Calculated properties

compound; symmetry; case; functional; remark; total spin moment m_s of the cell [μ_B]; maximum atom-resolved spin moment [μ_B]
stannite Cu2ZnSiTe4; I-42m; Sn substituting for Zn, 1 in 4; r2SCAN0; doubtful; 0.250; 0.040